Relaxed structures from a DFT study of a Si dangling bond (backed by two Si and one Ge, a centre of the Pb family) near the interface of SiO2 on Si0.5Ge0.5(001) strained to Si

They can include metastable forms and reference structures, such as a clean host or a free molecule. Learned potentials proposed many of the starting structures, and made any amorphous part.

A reaction's end (Ge44H6O69Si89), relaxed in r2SCAN:
208
Lattice="10.8886 0 0 0 10.8886 0 0.5626 0.159 30.5215" pbc="T T T"
O 2.864 8.154 0.133
O 8.376 2.665 0.252
Si 4.393 4.147 0.628
Si 1.689 7.081 0.585
Si 3.935 9.315 0.626
Si 1.319 1.232 0.705
Si 9.138 9.103 0.746
Si 7.28 1.54 0.761
Si 9.444 3.782 0.836
Si 7.502 7.346 0.762
Si 2.799 5.394 1.87
Ge 5.621 8.227 1.944
Ge 5.718 2.799 2.046
Si 8.313 5.492 1.999
Ge 0.139 8.229 1.964
Si 2.812 10.872 2.005
Si 8.278 10.82 2.117
Ge 0.108 2.632 2.169
Ge 4.207 6.762 3.309
Ge 4.221 1.384 3.359
Si 1.536 4.078 3.396
Ge 9.716 6.787 3.43
Si 1.492 9.548 3.433
Si 7.022 4.155 3.474
Si 6.881 9.549 3.486
Ge 9.623 1.264 3.556
Si 2.881 8.173 4.749
Si 2.893 2.761 4.79
Ge 5.56 5.431 4.834
Si 8.311 8.188 4.796
Si 8.327 2.762 4.858
Ge 0.177 5.393 4.853
Ge 0.148 10.807 4.929
Ge 5.536 10.896 4.873
Ge 1.555 1.377 6.226
Si 4.201 4.079 6.24
Ge 1.576 6.811 6.22
Ge 6.98 6.82 6.226
Si 4.163 9.509 6.226
Ge 6.971 1.39 6.251
Si 9.672 4.064 6.263
Si 9.618 9.48 6.275
Si 2.879 5.418 7.648
Si 8.309 5.407 7.625
Ge 0.157 8.166 7.647
Ge 5.588 8.211 7.64
Si 2.844 10.85 7.635
Si 8.299 10.861 7.648
Ge 0.175 2.742 7.67
Ge 5.593 2.77 7.662
Ge 4.185 1.358 9.02
Ge 9.657 6.764 9.04
Ge 9.651 1.344 9.063
Si 1.562 4.079 9.067
Si 6.994 4.093 9.065
Ge 4.215 6.804 9.064
Si 1.521 9.518 9.057
Si 6.962 9.544 9.062
Si 8.316 8.169 10.412
Ge 5.552 10.884 10.446
Si 2.909 2.751 10.466
Si 8.324 2.75 10.467
Ge 5.619 5.422 10.48
Ge 11.045 5.381 10.462
Si 2.865 8.195 10.464
Ge 11.037 10.84 10.482
Si 9.616 9.483 11.834
Ge 1.582 1.349 11.859
Ge 6.926 1.397 11.854
Si 4.244 4.087 11.892
Si 9.675 4.062 11.887
Ge 1.547 6.768 11.869
Ge 7.017 6.816 11.884
Si 4.185 9.556 11.865
Ge 10.991 8.13 13.236
Ge 5.594 8.235 13.226
Si 8.2 10.793 13.166
Ge 11.073 2.706 13.263
Si 2.933 5.422 13.297
Si 8.361 5.414 13.294
Si 2.877 10.87 13.327
Ge 5.62 2.808 13.367
Ge 9.585 1.237 14.48
Si 1.512 9.418 14.605
Si 1.582 4.056 14.665
Ge 4.257 6.891 14.687
Si 6.923 9.535 14.695
Ge 4.276 1.341 14.777
Si 7.067 4.148 14.775
Ge 9.652 6.785 14.763
Si 10.907 10.694 15.812
Si 8.443 2.663 16.006
Si 3.116 2.95 16.108
Ge 0.297 5.443 16.089
Ge 5.82 5.71 16.129
Si 8.254 8.212 16.098
Si 2.913 8.293 16.108
Ge 5.616 10.837 16.243
O 0.968 0.965 16.493
Si 10.15 3.692 17.287
Si 7.342 1.158 17.425
Si 4.239 4.572 17.351
Si 1.885 6.624 17.412
Si 9.449 9.733 17.361
Si 3.784 9.941 17.554
Si 0.755 1.973 17.722
O 2.466 2.297 17.771
Ge 6.863 7.236 17.792
H 2.914 1.394 17.925
O 3.045 5.56 17.909
O 8.444 10.922 17.916
O 5.003 3.893 18.618
O 6.859 2.002 18.742
H 9.716 4.027 18.654
O 10.053 8.965 18.68
O 1.127 7.158 18.751
Si 5.237 8.68 18.846
O 11.182 1.155 19.027
Si 6.345 3.398 19.376
O 7.535 4.506 19.371
O 9.572 6.433 19.431
Si 10.648 7.658 19.443
Si 7.986 6.064 19.638
O 6.005 9.853 19.746
O 4.676 7.611 19.991
Si 10.93 1.218 20.63
O 5.886 3.128 20.887
O 11.033 8.118 20.946
O 9.347 1.188 21.013
O 0.718 2.593 21.11
O 7.767 6.321 21.242
Si 5.664 10.42 21.226
O 0.71 10.762 21.247
O 4.671 0.807 21.263
O 3.289 2.993 21.476
Si 4.542 7.702 21.605
Si 4.743 2.357 21.725
O 1.603 4.969 21.883
Si 10.934 9.425 21.892
O 7.044 10.921 21.883
Si 1.808 3.35 22.03
O 3.026 7.291 21.999
O 4.936 9.218 22.05
Si 8.605 0.26 22.134
O 9.355 9.714 22.14
O 5.509 6.678 22.393
Si 6.998 6.122 22.661
Si 2.333 6.079 22.812
O 6.973 4.566 23.134
O 5.213 2.531 23.267
O 0.787 9.154 23.293
O 1.54 2.807 23.525
O 8.774 0.966 23.57
O 3.482 5.254 23.603
O 1.332 6.674 23.927
O 7.655 6.976 23.875
Si 6.206 3.507 24.101
H 1.969 3.223 24.28
Si 0.648 8.039 24.453
O 9.995 7.724 24.718
O 7.22 2.573 24.942
Si 8.099 1.216 25.009
Si 3.918 5.122 25.144
O 5.335 4.36 25.169
Si 8.559 7.217 25.196
O 7.187 10.813 25.42
O 2.74 4.211 25.798
O 4.043 6.577 25.823
O 1.321 8.573 25.805
O 9.317 1.441 26.049
O 8.711 5.817 26.017
O 7.957 8.373 26.169
O 5.436 8.838 26.203
H 2.786 10.578 26.309
Si 6.881 9.562 26.415
O 0.77 2.682 26.662
Si 4.544 7.67 26.909
Si 2.123 9.423 26.923
Si 2.047 3.567 27.108
Si 10.166 2.241 27.158
O 9.375 3.624 27.494
Si 8.981 5.203 27.492
O 3.248 8.409 27.546
O 3.146 2.63 27.829
O 5.311 4.171 27.919
O 6.92 10.178 27.92
O 5.417 6.853 28.015
O 1.64 4.778 28.087
O 1.091 9.959 28.052
O 10.204 6.047 28.176
O 5.403 1.466 28.253
O 7.62 5.376 28.343
O 10.365 1.2 28.392
Si 4.592 2.838 28.517
Si 6.033 5.469 28.597
Si 6.171 0.239 28.996
Si 0.594 5.542 29.048
Si 11.026 10.768 29.079
O 9.913 9.751 29.69
O 1.415 6.731 29.777
O 5.105 10.222 29.819
H 7.761 7.278 29.854
O 7.26 0.917 29.972
O 4.438 3.141 30.104
O 10.909 4.482 30.114
H 2.452 2.285 30.221
O 5.756 5.401 30.201
O 0.965 0.319 30.392

A reaction's end (Ge44H6O69Si89), relaxed in r2SCAN:
208
Lattice="10.8886 0 0 0 10.8886 0 0.5626 0.159 30.5215" pbc="T T T"
O 2.864 8.156 0.133
O 8.379 2.665 0.25
Si 4.398 4.143 0.627
Si 1.692 7.081 0.585
Si 3.936 9.317 0.624
Si 1.318 1.237 0.706
Si 9.139 9.1 0.743
Si 7.283 1.539 0.76
Si 9.447 3.78 0.837
Si 7.5 7.346 0.757
Si 2.8 5.391 1.866
Ge 5.62 8.226 1.94
Ge 5.72 2.796 2.046
Si 8.312 5.493 1.993
Ge 0.139 8.228 1.961
Si 2.811 10.874 2.001
Si 8.279 10.818 2.115
Ge 0.105 2.631 2.174
Ge 4.205 6.762 3.304
Ge 4.217 1.386 3.357
Si 1.533 4.081 3.394
Ge 9.712 6.789 3.427
Si 1.489 9.55 3.428
Si 7.02 4.158 3.471
Si 6.878 9.551 3.482
Ge 9.619 1.262 3.557
Si 2.876 8.173 4.741
Si 2.888 2.764 4.788
Ge 5.555 5.432 4.83
Si 8.306 8.19 4.793
Si 8.321 2.763 4.854
Ge 0.171 5.394 4.85
Ge 0.145 10.807 4.928
Ge 5.531 10.896 4.869
Ge 1.548 1.381 6.224
Ge 6.962 1.393 6.247
Si 4.194 4.083 6.236
Ge 1.569 6.815 6.213
Ge 6.973 6.823 6.222
Si 4.154 9.509 6.217
Si 9.664 4.065 6.257
Si 9.611 9.483 6.272
Si 2.869 5.422 7.642
Si 8.3 5.407 7.619
Ge 0.149 8.168 7.641
Ge 5.577 8.213 7.632
Si 2.839 10.852 7.627
Si 8.289 10.865 7.643
Ge 0.16 2.742 7.665
Ge 5.585 2.772 7.657
Ge 4.181 1.357 9.015
Ge 9.649 6.765 9.031
Si 1.51 9.528 9.047
Ge 9.634 1.348 9.066
Si 1.548 4.081 9.055
Si 6.984 4.096 9.06
Ge 4.205 6.808 9.059
Si 6.948 9.548 9.053
Si 2.888 2.745 10.447
Si 8.3 8.17 10.394
Ge 5.552 10.892 10.449
Si 8.306 2.755 10.472
Ge 5.604 5.419 10.473
Ge 11.033 5.383 10.455
Si 2.855 8.209 10.451
Ge 11.025 10.843 10.478
Ge 1.54 6.781 11.846
Si 9.596 9.481 11.818
Ge 1.562 1.359 11.855
Ge 6.914 1.404 11.876
Si 4.222 4.072 11.869
Si 9.663 4.067 11.885
Ge 7.008 6.817 11.87
Si 4.17 9.572 11.858
Ge 10.959 8.117 13.211
Ge 5.588 8.247 13.202
Si 8.219 10.805 13.174
Ge 11.07 2.729 13.267
Si 2.911 5.414 13.256
Si 8.342 5.417 13.288
Si 2.866 10.89 13.324
Ge 5.562 2.796 13.375
Ge 9.605 1.247 14.503
Ge 4.271 6.85 14.626
Si 1.46 9.443 14.556
Si 1.593 4.078 14.656
Si 7.022 4.149 14.745
Si 6.916 9.541 14.675
Ge 4.174 1.395 14.826
Ge 9.644 6.779 14.762
Si 10.936 10.72 15.862
Si 8.376 2.658 15.967
Si 2.805 8.167 15.968
Ge 11.13 5.386 16.096
Ge 5.82 5.711 16.123
Si 8.269 8.237 16.083
Si 3.026 2.996 16.22
Ge 5.618 10.887 16.183
O 1.085 0.888 16.566
Si 10.082 3.606 17.248
Si 7.32 1.165 17.425
Si 4.238 4.6 17.36
Si 1.835 6.579 17.396
Si 3.979 9.599 17.364
Si 9.444 9.752 17.373
Si 0.807 1.998 17.716
O 2.301 2.651 17.711
Ge 6.95 7.183 17.778
O 3.074 5.633 17.912
O 8.417 10.928 17.918
H 3.061 10.55 18.052
O 5.022 3.971 18.642
H 9.653 3.997 18.603
O 6.819 2.008 18.731
O 1.123 7.209 18.719
O 10.006 8.961 18.701
Si 5.345 8.553 18.894
O 11.228 1.192 19.039
Si 6.334 3.405 19.391
O 7.557 4.479 19.425
Si 10.65 7.667 19.449
O 9.609 6.411 19.469
Si 8.025 6.03 19.656
O 5.947 9.847 19.734
O 4.768 7.525 20.046
Si 10.941 1.23 20.626
O 5.869 3.11 20.895
O 11.059 8.132 20.944
O 9.351 1.173 20.989
O 0.689 2.604 21.16
O 7.76 6.336 21.244
Si 5.655 10.408 21.232
O 4.665 0.791 21.294
O 0.722 10.774 21.253
O 3.277 2.976 21.514
Si 4.733 2.346 21.746
Si 4.577 7.669 21.653
O 7.056 10.891 21.849
O 1.603 4.97 21.899
Si 10.953 9.436 21.896
O 3.05 7.272 22.007
Si 8.613 0.254 22.116
Si 1.797 3.35 22.061
O 4.949 9.199 22.06
O 9.372 9.713 22.149
O 5.534 6.67 22.479
Si 7.033 6.112 22.682
Si 2.341 6.072 22.826
O 7.013 4.551 23.139
O 5.226 2.53 23.281
O 0.806 9.159 23.295
O 8.756 0.976 23.547
O 1.53 2.825 23.563
O 3.486 5.241 23.616
O 1.351 6.683 23.94
O 7.721 6.967 23.876
Si 6.227 3.505 24.107
H 1.985 3.232 24.308
Si 0.68 8.055 24.465
O 10.033 7.744 24.767
Si 8.111 1.211 25.002
O 7.228 2.567 24.96
O 5.364 4.376 25.167
Si 3.937 5.12 25.152
Si 8.595 7.216 25.213
O 7.209 10.803 25.418
O 2.771 4.2 25.814
O 4.049 6.578 25.827
O 1.376 8.601 25.798
O 9.343 1.435 26.025
O 8.735 5.81 26.023
O 7.969 8.363 26.18
O 5.45 8.834 26.198
Si 6.896 9.556 26.416
H 2.826 10.601 26.355
O 0.785 2.679 26.661
Si 4.561 7.668 26.912
Si 2.157 9.435 26.941
Si 10.18 2.232 27.146
Si 2.06 3.56 27.116
O 9.386 3.61 27.491
Si 8.992 5.188 27.497
O 3.274 8.411 27.562
O 3.148 2.616 27.845
O 5.309 4.166 27.918
O 6.929 10.174 27.921
O 5.438 6.846 28.01
O 1.649 4.775 28.089
O 1.107 9.949 28.063
O 5.413 1.462 28.247
O 10.209 6.036 28.187
O 7.628 5.354 28.343
O 10.372 1.187 28.377
Si 4.599 2.83 28.52
Si 6.041 5.459 28.595
Si 6.177 0.236 28.994
Si 0.603 5.535 29.053
Si 11.033 10.762 29.078
O 9.917 9.747 29.687
O 1.42 6.728 29.777
H 7.761 7.276 29.848
O 5.108 10.221 29.816
O 7.264 0.915 29.972
O 4.45 3.13 30.107
O 10.924 4.472 30.12
H 2.45 2.295 30.225
O 5.761 5.394 30.199
O 0.962 0.326 30.393

A reaction's end (Ge44H6O69Si89), relaxed in r2SCAN:
208
Lattice="10.8886 0 0 0 10.8886 0 0.5626 0.159 30.5215" pbc="T T T"
O 2.863 8.156 0.133
O 8.375 2.665 0.25
Si 4.394 4.144 0.625
Si 1.691 7.083 0.59
Si 3.937 9.316 0.627
Si 1.322 1.234 0.708
Si 9.138 9.101 0.747
Si 7.281 1.539 0.764
Si 9.443 3.782 0.838
Si 7.5 7.346 0.76
Si 2.799 5.391 1.869
Ge 5.62 8.225 1.945
Ge 5.714 2.795 2.046
Si 8.309 5.492 1.998
Ge 0.137 8.227 1.966
Si 2.812 10.872 2.006
Si 8.276 10.817 2.118
Ge 0.104 2.63 2.171
Ge 4.203 6.76 3.31
Ge 4.216 1.384 3.364
Si 1.531 4.079 3.396
Ge 9.71 6.787 3.432
Si 1.488 9.549 3.435
Si 7.015 4.155 3.474
Si 6.876 9.55 3.487
Ge 9.618 1.263 3.559
Si 2.873 8.17 4.749
Si 2.884 2.761 4.793
Ge 5.552 5.429 4.836
Si 8.303 8.187 4.798
Si 8.317 2.76 4.858
Ge 0.169 5.391 4.855
Ge 0.141 10.806 4.933
Ge 5.529 10.893 4.876
Ge 1.545 1.379 6.23
Si 4.19 4.079 6.243
Ge 1.566 6.811 6.221
Ge 6.971 6.819 6.228
Si 4.152 9.505 6.227
Ge 6.96 1.39 6.254
Si 9.66 4.062 6.263
Si 9.606 9.48 6.278
Si 8.296 5.404 7.626
Ge 0.145 8.165 7.648
Ge 5.575 8.207 7.642
Si 2.833 10.849 7.635
Ge 0.156 2.739 7.673
Ge 5.58 2.768 7.664
Si 2.865 5.417 7.651
Si 8.283 10.859 7.653
Ge 4.174 1.354 9.024
Ge 9.645 6.762 9.04
Ge 9.63 1.342 9.071
Si 1.544 4.077 9.065
Si 6.979 4.091 9.067
Ge 4.201 6.803 9.07
Si 1.504 9.524 9.056
Si 6.943 9.541 9.068
Si 8.3 8.165 10.411
Si 2.884 2.742 10.46
Si 8.299 2.747 10.477
Ge 5.599 5.412 10.484
Ge 11.029 5.38 10.464
Si 2.851 8.206 10.461
Ge 11.017 10.839 10.488
Ge 5.535 10.881 10.46
Si 9.596 9.476 11.838
Ge 1.557 1.351 11.865
Ge 6.904 1.394 11.875
Si 4.218 4.068 11.886
Si 9.658 4.058 11.888
Ge 1.538 6.778 11.855
Ge 7 6.812 11.881
Si 4.153 9.567 11.88
Ge 10.977 8.124 13.231
Ge 5.579 8.239 13.215
Si 8.195 10.793 13.183
Ge 11.067 2.725 13.273
Si 2.911 5.421 13.271
Si 8.337 5.404 13.291
Ge 5.55 2.768 13.384
Si 2.837 10.878 13.353
Ge 9.592 1.236 14.494
Si 1.465 9.419 14.625
Si 1.592 4.074 14.661
Si 7.02 4.119 14.74
Ge 4.244 6.879 14.655
Si 6.885 9.547 14.698
Ge 4.167 1.368 14.846
Ge 9.651 6.768 14.752
Si 10.903 10.724 15.883
Si 8.392 2.648 15.975
Ge 11.148 5.404 16.097
Ge 5.809 5.687 16.091
Si 8.271 8.23 16.058
Si 2.893 8.26 16.076
Si 3.021 2.984 16.224
Ge 5.526 10.814 16.249
O 1.047 0.922 16.543
Si 10.09 3.627 17.253
Si 7.258 1.161 17.379
Si 4.226 4.602 17.35
Si 1.857 6.62 17.387
Si 9.396 9.748 17.395
Si 3.724 9.852 17.602
Si 0.801 2.012 17.712
O 2.298 2.651 17.72
Ge 6.955 7.149 17.735
O 3.074 5.641 17.916
O 8.255 10.835 17.997
O 5.013 3.98 18.64
H 9.657 4.006 18.609
O 6.79 1.992 18.723
O 1.112 7.22 18.714
Si 5.218 8.477 18.666
O 9.959 8.965 18.731
O 11.2 1.186 19.022
H 6.921 10.194 19.252
Si 6.332 3.41 19.364
O 7.563 4.472 19.395
Si 10.643 7.669 19.446
O 9.608 6.409 19.463
Si 8.025 6.025 19.635
O 6.127 9.813 19.697
O 4.789 7.551 19.965
Si 10.96 1.23 20.61
O 5.889 3.137 20.884
O 11.055 8.129 20.946
O 9.371 1.185 21.002
O 0.715 2.601 21.137
O 4.713 0.811 21.22
O 7.769 6.313 21.232
Si 5.693 10.44 21.233
O 0.734 10.774 21.245
O 3.292 2.969 21.509
Si 4.581 7.663 21.564
Si 4.756 2.366 21.721
O 7.098 10.896 21.823
O 1.623 4.971 21.877
O 3.063 7.272 21.945
O 4.952 9.21 21.942
Si 10.971 9.435 21.89
Si 1.81 3.352 22.045
Si 8.655 0.27 22.136
O 9.392 9.723 22.163
O 5.543 6.7 22.42
Si 7.029 6.116 22.663
Si 2.361 6.082 22.792
O 6.981 4.562 23.14
O 5.251 2.5 23.259
O 0.822 9.167 23.293
O 1.536 2.833 23.547
O 8.756 0.988 23.563
O 3.509 5.262 23.591
O 1.377 6.696 23.908
O 7.705 6.971 23.864
Si 6.217 3.499 24.105
H 1.959 3.259 24.301
Si 0.684 8.05 24.451
O 10.035 7.719 24.726
Si 8.108 1.221 25.02
O 7.228 2.578 24.962
Si 3.925 5.127 25.139
O 5.33 4.342 25.163
Si 8.594 7.216 25.196
O 7.202 10.812 25.418
O 2.735 4.232 25.792
O 4.064 6.581 25.813
O 1.36 8.582 25.8
O 9.34 1.438 26.039
O 8.727 5.816 26.016
O 7.983 8.378 26.158
O 5.458 8.832 26.196
H 2.81 10.587 26.333
Si 6.901 9.559 26.417
O 0.783 2.688 26.661
Si 4.565 7.668 26.908
Si 2.147 9.426 26.935
Si 2.059 3.572 27.108
Si 10.182 2.239 27.157
O 9.383 3.617 27.488
Si 8.996 5.198 27.493
O 3.273 8.407 27.549
O 3.167 2.631 27.807
O 5.334 4.165 27.912
O 6.934 10.175 27.92
O 5.438 6.846 28.007
O 1.658 4.773 28.1
O 1.102 9.948 28.056
O 5.413 1.459 28.247
O 10.223 6.042 28.166
O 7.637 5.373 28.344
O 10.379 1.192 28.384
Si 4.607 2.835 28.51
Si 6.05 5.462 28.598
Si 6.178 0.235 28.998
Si 0.604 5.539 29.054
Si 11.036 10.761 29.081
O 9.918 9.749 29.688
O 1.419 6.733 29.777
H 7.76 7.282 29.85
O 5.111 10.216 29.815
O 7.266 0.915 29.972
O 4.442 3.141 30.093
O 10.908 4.481 30.113
H 2.454 2.287 30.222
O 5.762 5.396 30.198
O 0.973 0.318 30.39

A reaction's end (Ge44H6O69Si89), relaxed in HSE06:
208
Lattice="10.8886 0 0 0 10.8886 0 0.5626 0.159 30.5215" pbc="T T T"
O 2.872 8.148 0.153
O 8.376 2.665 0.273
Si 4.405 4.152 0.633
Si 1.702 7.074 0.599
Si 3.941 9.309 0.641
Si 1.325 1.219 0.712
Si 7.284 1.537 0.772
Si 7.514 7.343 0.779
Si 9.149 9.101 0.755
Si 9.446 3.776 0.856
Si 2.812 5.394 1.88
Si 8.315 5.488 2.014
Ge 0.144 8.222 1.972
Ge 5.629 8.22 1.953
Si 2.807 10.857 2.016
Ge 5.717 2.792 2.053
Si 8.281 10.814 2.123
Ge 0.116 2.622 2.177
Ge 4.211 6.761 3.318
Ge 4.214 1.38 3.362
Si 1.542 4.076 3.397
Ge 9.716 6.786 3.438
Si 1.492 9.539 3.444
Si 7.019 4.152 3.48
Si 6.884 9.548 3.49
Ge 9.624 1.259 3.562
Si 2.89 2.76 4.793
Ge 5.558 5.428 4.839
Si 2.88 8.168 4.752
Si 8.309 8.189 4.798
Si 8.323 2.759 4.856
Ge 0.178 5.388 4.853
Ge 0.145 10.801 4.935
Ge 5.532 10.893 4.872
Ge 1.551 1.377 6.227
Ge 6.965 1.389 6.249
Si 4.194 4.079 6.241
Ge 1.573 6.808 6.219
Ge 6.977 6.82 6.226
Si 4.156 9.506 6.222
Si 9.665 4.062 6.258
Si 9.61 9.48 6.277
Si 2.872 5.415 7.647
Si 8.304 5.402 7.619
Ge 0.15 8.163 7.641
Ge 5.578 8.21 7.634
Si 2.841 10.848 7.628
Si 8.29 10.861 7.646
Ge 0.16 2.738 7.666
Ge 5.587 2.769 7.657
Ge 4.182 1.354 9.014
Ge 9.65 6.762 9.031
Si 1.511 9.524 9.044
Ge 9.633 1.346 9.066
Si 1.548 4.077 9.055
Si 6.987 4.092 9.057
Ge 4.205 6.806 9.061
Si 6.95 9.546 9.053
Si 2.888 2.742 10.442
Si 2.853 8.208 10.449
Si 8.3 8.167 10.39
Ge 5.554 10.89 10.447
Si 8.304 2.753 10.47
Ge 5.606 5.415 10.468
Ge 11.035 5.381 10.453
Ge 11.025 10.839 10.473
Ge 1.563 1.354 11.849
Ge 1.54 6.78 11.845
Si 9.595 9.478 11.811
Ge 6.913 1.403 11.875
Si 4.221 4.069 11.86
Si 9.66 4.066 11.878
Ge 7.007 6.814 11.864
Si 4.165 9.572 11.851
Si 2.913 5.41 13.246
Ge 10.956 8.119 13.207
Ge 5.582 8.245 13.191
Si 8.22 10.799 13.167
Ge 11.068 2.726 13.253
Si 8.34 5.414 13.279
Si 2.864 10.886 13.318
Ge 5.556 2.794 13.37
Ge 9.606 1.245 14.492
Si 1.592 4.073 14.638
Ge 4.267 6.849 14.618
Si 1.46 9.445 14.553
Si 7.017 4.149 14.732
Si 6.91 9.537 14.662
Ge 4.167 1.392 14.82
Ge 9.636 6.779 14.753
Si 8.371 2.656 15.945
Si 10.932 10.719 15.855
Si 2.803 8.165 15.961
Ge 11.13 5.383 16.07
Ge 5.818 5.712 16.113
Si 8.251 8.23 16.071
Si 3.012 2.994 16.208
Ge 5.615 10.881 16.171
O 1.07 0.872 16.587
Si 10.074 3.608 17.218
Si 4.229 4.597 17.343
Si 9.429 9.746 17.348
Si 7.317 1.166 17.405
Si 1.829 6.573 17.379
Si 3.98 9.594 17.357
Si 0.795 2.006 17.71
O 2.287 2.655 17.692
Ge 6.942 7.179 17.776
O 3.068 5.631 17.892
O 8.413 10.928 17.89
H 3.064 10.547 18.04
O 5.022 3.968 18.617
H 9.635 4.014 18.564
O 6.817 2.016 18.704
O 1.105 7.198 18.694
O 9.994 8.946 18.663
Si 5.338 8.554 18.896
O 11.21 1.237 19.049
Si 6.326 3.403 19.373
O 7.548 4.477 19.417
Si 10.64 7.668 19.427
O 9.6 6.414 19.469
Si 8.021 6.023 19.656
O 5.933 9.85 19.73
O 4.769 7.531 20.052
Si 10.932 1.255 20.634
O 5.851 3.105 20.87
O 11.058 8.155 20.908
O 9.346 1.198 21.008
O 0.681 2.62 21.179
O 7.759 6.319 21.243
Si 5.649 10.413 21.226
O 0.711 10.792 21.24
O 4.656 0.792 21.288
O 3.268 2.974 21.52
Si 4.725 2.346 21.734
Si 4.585 7.678 21.658
O 7.052 10.899 21.831
O 1.608 4.976 21.919
Si 10.944 9.449 21.868
O 3.064 7.273 22.013
Si 8.605 0.258 22.111
Si 1.795 3.357 22.074
O 4.948 9.208 22.06
O 9.364 9.719 22.114
O 5.553 6.696 22.487
Si 7.043 6.115 22.686
Si 2.345 6.084 22.836
O 6.996 4.559 23.147
O 5.228 2.529 23.262
O 0.787 9.168 23.268
O 8.745 0.946 23.556
O 1.533 2.829 23.573
O 3.484 5.258 23.632
O 1.351 6.708 23.935
O 7.755 6.957 23.872
Si 6.216 3.499 24.101
H 1.972 3.242 24.321
Si 0.683 8.082 24.453
O 10.045 7.769 24.79
O 7.221 2.56 24.942
Si 8.105 1.209 25.005
O 5.344 4.346 25.169
Si 3.933 5.116 25.164
Si 8.61 7.227 25.218
O 7.203 10.811 25.444
O 2.755 4.213 25.825
O 4.069 6.567 25.841
O 1.4 8.653 25.761
O 9.339 1.452 26.018
O 8.757 5.828 26.034
O 7.962 8.37 26.172
O 5.449 8.832 26.22
Si 6.891 9.559 26.431
H 2.853 10.622 26.398
O 0.787 2.675 26.674
Si 4.561 7.663 26.925
Si 2.164 9.447 26.94
Si 10.178 2.234 27.145
Si 2.058 3.561 27.126
O 9.392 3.616 27.49
Si 9.003 5.195 27.503
O 3.263 8.4 27.553
O 3.159 2.628 27.844
O 5.331 4.161 27.93
O 6.919 10.174 27.935
O 5.43 6.842 28.028
O 1.642 4.761 28.109
O 1.096 9.941 28.054
O 10.217 6.033 28.203
O 5.407 1.463 28.278
O 7.634 5.368 28.338
O 10.362 1.175 28.364
Si 4.603 2.838 28.531
Si 6.051 5.46 28.604
Si 6.176 0.235 29.013
Si 0.605 5.528 29.072
Si 11.031 10.759 29.071
O 9.926 9.746 29.7
O 1.432 6.711 29.797
O 5.115 10.222 29.842
H 7.781 7.262 29.872
O 7.264 0.913 29.987
O 4.436 3.156 30.11
O 10.916 4.48 30.142
H 2.496 2.268 30.25
O 5.779 5.391 30.206
O 0.969 0.333 30.374
